Computed values

With HSE06 on r2SCAN geometries, we obtain for an In atom (neighbours O at 2.13, 2.14, 2.14, 2.23 and 2.27 Å; nearest metal Ga at 3.02 Å; 2.33 Å from the defect) at an O vacancy (charge +2; the missing O was bonded to 2 In and 1 Ga; nearest metals In at 2.3 Å, Ga at 2.6 Å, In at 2.8 Å, Zn at 3.0 Å and In at 3.8 Å) in amorphous In-Ga-Zn-O (In:Ga:Zn = 4:1:1) (remark: such values missed their lab check, which had only other elements; a learned potential made the glass) a C_Q(¹¹⁵In) of 327 MHz and an electric field gradient asymmetry parameter of 0.33.
With HSE06 on r2SCAN geometries, we obtain for an In atom (with a share of the trapped electrons; neighbours O at 2.17, 2.18, 2.23, 2.25 and 2.27 Å; nearest metal Ga at 2.70 Å; 4.92 Å from the defect) at an O vacancy holding one H (charge -1; as H on metal; the missing O was bonded to 1 In and 2 Ga; nearest metals Ga at 1.8 Å, In at 2.4 Å, Ga at 2.8 Å, In at 3.4 Å and Ga at 3.5 Å) in amorphous In-Ga-Zn-O (In:Ga:Zn = 3:2:1) (remark: such values missed their lab check, which had only other elements; a learned potential made the glass; it may ionize in a larger cell; metals trap two of the electrons, and in HSE06 such forms are almost never as stable as charge +1) a C_Q(¹¹⁵In) of 145 MHz and an electric field gradient asymmetry parameter of 0.85.
Calculations on an In atom (bonded to 5 O at 2.12 to 2.25 Å) in a-In-Zn-O (cation ratio In:Zn = 2:1) (melt-quench model no. 4, without defects) with LAK on r2SCAN geometries (remark: such values missed their lab check, which had only other elements; a learned potential made the glass) yield a C_Q(¹¹⁵In) of 190 MHz.
With LAK on r2SCAN geometries, we obtain for an In atom (bonded to 6 O; to 7 O without the defect; 2.56 Å from the defect) at an O vacancy (charge +2; the missing O was bonded to 3 In and 1 Ga; nearest metals In at 2.1 Å, In at 2.2 Å, In at 2.6 Å, Ga at 2.6 Å and In at 3.6 Å) in a-In-Ga-O (cation ratio In:Ga = 3:1) (remark: such values missed their lab check, which had only other elements; a learned potential made the glass; the sign means little, as η is near 1) a C_Q(¹¹⁵In) of 176 MHz.
With r2SCAN with semicore states, we obtain for an In atom (bonded to 6 O at 2.15 to 2.37 Å) in amorphous In-Ga-Zn oxide (In:Ga:Zn = 2:1:3) (defect-free, quenched sample 5) (remark: such values missed their lab check, which had only other elements; a learned potential made the glass) a C_Q(¹¹⁵In) of 99 MHz.
With LAK on r2SCAN geometries, we obtain for an In atom (bonded to 5 O at 2.03 to 2.24 Å) in amorphous In-Ga-Zn-O (In:Ga:Zn = 2:1:2) (melt-quench model no. 7, without defects) (remark: such values missed their lab check, which had only other elements; a learned potential made the glass) a C_Q(¹¹⁵In) of -301 MHz.
With DFT (r2SCAN), we obtain for an In atom (bonded to 5 O; 3.79 Å from the defect) at interstitial H (charge -1; as H on metal; nearest metals In at 1.9 Å, In at 2.0 Å, In at 2.9 Å, In at 3.1 Å and In at 3.3 Å) in a-In-Zn-O (cation ratio In:Zn = 5:1) (remark: such values missed their lab check, which had only other elements; a learned potential made the glass; usually not the lowest form at this charge; includes a lasting rearrangement of the glass) a C_Q(¹¹⁵In) of 223 MHz and an electric field gradient asymmetry parameter of 0.46.
With HSE06 on r2SCAN geometries, we obtain for an In atom (bonded to 5 O; 2.99 Å from the defect) at interstitial H (charge -1; as a hydroxyl; nearest metals Zn at 2.4 Å, Zn at 2.9 Å, In at 2.9 Å, Zn at 2.9 Å and In at 3.0 Å) in a-In-Zn-O (cation ratio In:Zn = 1:3) (remark: such values missed their lab check, which had only other elements; a learned potential made the glass; it may ionize in a larger cell; metals trap two of the electrons, and in HSE06 such forms are almost never as stable as charge +1; includes a lasting rearrangement of the glass) a C_Q(¹¹⁵In) of -194 MHz.
With LAK on r2SCAN geometries, we obtain for an In atom (with a share of the trapped electrons; neighbours O at 2.11, 2.14, 2.26 and 2.27 Å; nearest metal In at 3.11 Å; 1.75 Å from the defect) at an O vacancy with one H 3.1 Å away (charge -1; as H on metal; the missing O was bonded to 4 In; the metals nearest to the vacant site are In at 1.7 Å, In at 1.9 Å, In at 2.2 Å, In at 3.1 Å and In at 3.7 Å) in amorphous In-Ga-Zn-O (In:Ga:Zn = 10:1:1) (remark: such values missed their lab check, which had only other elements; a learned potential made the glass; it may ionize in a larger cell; metals trap two of the electrons, and in HSE06 such forms are almost never as stable as charge +1) a C_Q(¹¹⁵In) of 320 MHz and an electric field gradient asymmetry parameter of 0.80.
Calculations on an In atom (bonded to 6 O; to 7 O without the defect; 2.41 Å from the defect) at an O vacancy (charge +2; the missing O was bonded to 4 In; nearest metals In at 2.1 Å, In at 2.2 Å, In at 2.4 Å, In at 2.7 Å and In at 3.2 Å) in amorphous In-Ga oxide (In:Ga = 2:1) with LAK on r2SCAN geometries (remark: such values missed their lab check, which had only other elements; a learned potential made the glass) yield a C_Q(¹¹⁵In) of -173 MHz.
Calculations on an In atom (bonded to 5 O; 3.72 Å from the defect) at an O vacancy holding one H (charge -1; as H on metal; the missing O was bonded to 2 In and 1 Ga; nearest metals Ga at 1.9 Å, In at 2.3 Å, In at 2.5 Å, In at 3.6 Å and Ga at 3.7 Å) in a-In-Ga-O (cation ratio In:Ga = 1:1) with DFT (r2SCAN) (remark: such values missed their lab check, which had only other elements; a learned potential made the glass; it may ionize in a larger cell; metals trap two of the electrons, and in HSE06 such forms are almost never as stable as charge +1; the sign means little, as η is near 1) yield a C_Q(¹¹⁵In) of 147 MHz and an electric field gradient asymmetry parameter of 0.96.
Calculations on an In atom (bonded to 6 O; to 7 O without the defect; 2.32 Å from the defect) at an O vacancy (charge +2; the missing O was bonded to 4 In; nearest metals In at 2.1 Å, In at 2.3 Å, In at 2.6 Å, In at 2.7 Å and In at 3.3 Å) in amorphous In₂O₃ (a-In₂O₃) with LAK on r2SCAN geometries (remark: such values missed their lab check, which had only other elements; a learned potential made the glass) yield a C_Q(¹¹⁵In) of 124 MHz.